[a learned potential] amorphous silicon yttrium magnesium titanium oxynitride (Si0.44Y0.28Mg0.2Ti0.08O0.9N0.506): density ρ = 3.686 g/cm³, number density n = 79.20 atoms/nm³, mean cationic coordination number = 4.981
[r2SCAN+rVV10] amorphous Ge39Se40Te21 (remark: a learned potential made the glass): density ρ = 4.763 g/cm³, Young's modulus of elasticity = 20.7 GPa, ⟨CN⟩ = 2.77, mean bond length ⟨d⟩ = 2.483 angstrom, E_form = -0.100 eV per atom
[r²SCAN] amorphous Co89Ta11 (remark: a learned potential made the glass): density ρ = 10.32 g/cm³, ⟨CN⟩ = 12.5, mean bond length ⟨d⟩ = 2.554 angstrom, E_form = 0.0785 eV per atom
[r2SCAN+rVV10] amorphous In44Sn23W20Mg13 oxide (remark: a learned potential made the glass): density ρ = 6.540 g/cm³, Young's modulus of elasticity = 96.9 GPa, mean cationic coordination number ⟨CN⟩ = 5.60, mean bond length ⟨d⟩ = 2.063 angstrom, E_form = -2.02 eV per atom
[r2SCAN+rVV10] amorphous Ti0.74La0.26O1.87 (remark: a learned potential made the glass): density ρ = 4.662 g/cm³, Young's modulus of elasticity = 101 GPa, mean cationic coordination number ⟨CN⟩ = 6.14, mean bond length ⟨d⟩ = 2.126 angstrom, E_form = -3.47 eV per atom
[r2SCAN+rVV10] amorphous Se0.54Si0.25S0.21 (remark: a learned potential made the glass): density ρ = 3.104 g/cm³, Young's modulus of elasticity = 10.6 GPa, ⟨CN⟩ = 2.50, mean bond length ⟨d⟩ = 2.252 angstrom, E_form = -0.352 eV per atom
[r2SCAN+rVV10] amorphous Ba0.5Hf0.27Ta0.23O1.62 (remark: a learned potential made the glass): density ρ = 6.788 g/cm³, Young's modulus of elasticity = 60.9 GPa, mean cationic coordination number ⟨CN⟩ = 6.31, mean bond length ⟨d⟩ = 2.431 angstrom, E_form = -3.37 eV per atom
[r2SCAN+rVV10] amorphous silicon aluminum boron oxynitride (Si0.64Al0.26B0.1O1.007N0.542) (remark: a learned potential made the glass): density ρ = 2.725 g/cm³, Young's modulus of elasticity = 134 GPa, mean cationic coordination number ⟨CN⟩ = 4.00, mean bond length ⟨d⟩ = 1.701 angstrom, E_form = -2.22 eV per atom
[r2SCAN+rVV10] amorphous Si78Sr16Al6 oxide (remark: a learned potential made the glass): density ρ = 2.733 g/cm³, Young's modulus of elasticity = 66.4 GPa, mean cationic coordination number ⟨CN⟩ = 4.42, mean bond length ⟨d⟩ = 1.866 angstrom, E_form = -3.06 eV per atom
[r2SCAN+rVV10] amorphous indium gallium tin oxide (Ga/(In+Ga+Sn) = 0.26, Sn/(In+Ga+Sn) = 0.13) (remark: a learned potential made the glass): density ρ = 6.498 g/cm³, Young's modulus of elasticity = 117 GPa, mean cationic coordination number ⟨CN⟩ = 5.43, mean bond length ⟨d⟩ = 2.083 angstrom, E_form = -1.84 eV per atom
[r²SCAN] amorphous cobalt-iron-chromium-niobium (40 at.% Co, 40 at.% Fe, 10 at.% Cr and 10 at.% Nb) (remark: a learned potential made the glass): density ρ = 8.149 g/cm³, ⟨CN⟩ = 12.7, mean bond length ⟨d⟩ = 2.612 angstrom, E_form = 0.145 eV per atom
[r2SCAN+rVV10] amorphous Si92Zr8 oxynitride with 17% N (remark: a learned potential made the glass): density ρ = 2.740 g/cm³, Young's modulus of elasticity = 102 GPa, mean cationic coordination number ⟨CN⟩ = 4.10, mean bond length ⟨d⟩ = 1.687 angstrom, E_form = -2.63 eV per atom
[r²SCAN] amorphous Co58B24Si18 (remark: a learned potential made the glass): density ρ = 7.276 g/cm³, ⟨CN⟩ = 11.5, mean bond length ⟨d⟩ = 2.366 angstrom, E_form = -0.123 eV per atom
[r2SCAN+rVV10] amorphous Al0.45Si0.28Sr0.27O1.51 (remark: a learned potential made the glass): density ρ = 3.241 g/cm³, Young's modulus of elasticity = 77.7 GPa, mean cationic coordination number ⟨CN⟩ = 4.87, mean bond length ⟨d⟩ = 2.060 angstrom, E_form = -3.21 eV per atom
[r2SCAN+rVV10] amorphous Si0.81B0.19Ox (remark: a learned potential made the glass): density ρ = 2.074 g/cm³, Young's modulus of elasticity = 54.6 GPa, mean cationic coordination number ⟨CN⟩ = 3.81, mean bond length ⟨d⟩ = 1.583 angstrom, E_form = -2.89 eV per atom
[r2SCAN+rVV10] amorphous Hf61Zr23Si16 oxynitride with 9% N (remark: a learned potential made the glass): density ρ = 7.553 g/cm³, Young's modulus of elasticity = 141 GPa, mean cationic coordination number ⟨CN⟩ = 5.91, mean bond length ⟨d⟩ = 2.074 angstrom, E_form = -3.38 eV per atom
[r2SCAN+rVV10] amorphous Ge32Se43S25 (remark: a learned potential made the glass): density ρ = 3.609 g/cm³, Young's modulus of elasticity = 16.0 GPa, ⟨CN⟩ = 2.63, mean bond length ⟨d⟩ = 2.324 angstrom, E_form = -0.224 eV per atom
[a learned potential] amorphous SiTiOx (Si:Ti = 92:8): density ρ = 2.200 g/cm³, number density n = 64.47 atoms/nm³, mean cationic coordination number = 4.015
[r²SCAN] amorphous Mo0.73Ir0.27 (remark: a learned potential made the glass): density ρ = 12.91 g/cm³, ⟨CN⟩ = 12.6, mean bond length ⟨d⟩ = 2.839 angstrom, E_form = 0.0930 eV per atom
[r²SCAN] amorphous Co0.74Hf0.15B0.11 (remark: a learned potential made the glass): density ρ = 10.13 g/cm³, ⟨CN⟩ = 12.1, mean bond length ⟨d⟩ = 2.542 angstrom, E_form = -0.0608 eV per atom
[r2SCAN+rVV10] amorphous Si71Al29 oxynitride with 71% N (remark: a learned potential made the glass): density ρ = 2.977 g/cm³, Young's modulus of elasticity = 206 GPa, mean cationic coordination number ⟨CN⟩ = 4.05, mean bond length ⟨d⟩ = 1.758 angstrom, E_form = -1.62 eV per atom
[r2SCAN+rVV10] amorphous Si0.53B0.27Ti0.2O1.86 (remark: a learned potential made the glass): density ρ = 2.362 g/cm³, Young's modulus of elasticity = 50.7 GPa, mean cationic coordination number ⟨CN⟩ = 3.82, mean bond length ⟨d⟩ = 1.611 angstrom, E_form = -2.91 eV per atom
[r²SCAN] amorphous Co0.73Ni0.15P0.12 (remark: a learned potential made the glass): density ρ = 8.413 g/cm³, ⟨CN⟩ = 12.1, mean bond length ⟨d⟩ = 2.483 angstrom, E_form = -0.0183 eV per atom
[r2SCAN+rVV10] amorphous Si66Y23P11 oxide (remark: a learned potential made the glass): density ρ = 2.914 g/cm³, Young's modulus of elasticity = 69.2 GPa, mean cationic coordination number ⟨CN⟩ = 4.51, mean bond length ⟨d⟩ = 1.833 angstrom, E_form = -3.08 eV per atom
[r2SCAN+rVV10] amorphous indium gallium zinc oxide (Ga/(In+Ga+Zn) = 0.39, Zn/(In+Ga+Zn) = 0.09) (remark: a learned potential made the glass): density ρ = 6.162 g/cm³, Young's modulus of elasticity = 106 GPa, mean cationic coordination number ⟨CN⟩ = 5.04, mean bond length ⟨d⟩ = 2.047 angstrom, E_form = -1.85 eV per atom
[a learned potential] amorphous silicon aluminum tantalum oxynitride (Si0.4Al0.36Ta0.24O1.031N0.606): density ρ = 4.360 g/cm³, number density n = 77.49 atoms/nm³, mean cationic coordination number = 4.373
[r2SCAN+rVV10] amorphous Sb22Ge17Si16Te45 (remark: a learned potential made the glass): density ρ = 5.190 g/cm³, Young's modulus of elasticity = 27.1 GPa, ⟨CN⟩ = 2.90, mean bond length ⟨d⟩ = 2.670 angstrom, E_form = 0.0644 eV per atom
[r2SCAN+rVV10] amorphous Si25Ge21Se54 (remark: a learned potential made the glass): density ρ = 3.821 g/cm³, Young's modulus of elasticity = 24.1 GPa, ⟨CN⟩ = 2.91, mean bond length ⟨d⟩ = 2.382 angstrom, E_form = -0.239 eV per atom
[r2SCAN+rVV10] amorphous Te0.54Ge0.46 (remark: a learned potential made the glass): density ρ = 5.594 g/cm³, Young's modulus of elasticity = 28.9 GPa, ⟨CN⟩ = 2.96, E_form = 0.0601 eV per atom
[r2SCAN+rVV10] amorphous Zr0.47Hf0.3Ti0.23Ox (remark: a learned potential made the glass): density ρ = 6.355 g/cm³, Young's modulus of elasticity = 129 GPa, mean cationic coordination number ⟨CN⟩ = 6.34, mean bond length ⟨d⟩ = 2.092 angstrom, E_form = -3.60 eV per atom
[r2SCAN+rVV10] amorphous zinc tin oxide (Sn/(Zn+Sn) = 0.22) (remark: a learned potential made the glass): density ρ = 6.001 g/cm³, Young's modulus of elasticity = 106 GPa, mean cationic coordination number ⟨CN⟩ = 4.65, mean bond length ⟨d⟩ = 2.015 angstrom, E_form = -1.63 eV per atom
[r2SCAN+rVV10] amorphous Nb0.57Ti0.43O2.29 (remark: a learned potential made the glass): density ρ = 4.171 g/cm³, Young's modulus of elasticity = 82.9 GPa, mean cationic coordination number ⟨CN⟩ = 5.57, mean bond length ⟨d⟩ = 1.947 angstrom, E_form = -3.01 eV per atom